When a C atom (in C2H3Cl2HfO2; bonded to 3 H and C) of the adsorbed product of the step O-HfCl3* + AcOH → O-HfCl2(OAc)* + HCl (earlier: HfCl4 binds at O-H and loses Cl as HCl) on α-cristobalite SiO₂(101) with 4.9 Q³ silanols/nm² (adsorbate coverage of 0.61 per nm²) is calculated with PBEsol ΔSCF on r2SCAN+rVV10 geometries (remark: not checked against measurements; the product may have lower forms), the C 1s core-electron binding energy shift (ΔCEBE) relative to C bound to 3 H and C in an isolated AcOH molecule is -0.31 eV. When Ga on As's site next to N on As's site in zinc-blende GaAs (space group F-43m) (charge 0, spin 1, about Cs symmetry, nucleus: As with 4 Ga at 2.44 to 2.56 Å, 3.81 Å from the atom with the most spin, mean of 2 alike) is calculated with DD-PBE0 on HSE06 geometries (remark: the ground state is unsure; the isotropic part lacks core polarization), the A_iso(⁷⁵As) is 24.4 MHz and the axial hyperfine interaction parameter b for ⁷⁵As (where A∥ = a + 2b) is 6.48 MHz.